DFT results

SrAl2(PO4)2F2 (P212121), neutral Sr vacancy, Sr-rich
functional: r²SCAN
E_form: 11.74 eV

Cu₂CdGeTe₃S (Cm), Co incorporated on the Cu sublattice
functional: HSE
donor level (0/+1) above Ev: 0.45 eV
donor level (0/+1) below Ec: 0.31 eV

CaCu5-type YCu₅, (101̄1)-oriented surface, outermost layer half a plane of Cu, subsurface Cu and Cu and, on the other side, outermost layer half a plane of Cu, subsurface YCu₂
functional: r²SCAN
average surface energy: 1.62 J/m²
azimuthally averaged mean surface stress (tensile > 0): 1.0 N/m

wurtzite BeO (P63mc), vacancy of O next to a vacancy of O
functional: HSE
remark: v_O–v_O(-4) may not be converged; shallow levels aren't counted
lower limit of the stable charge-state range: -4 e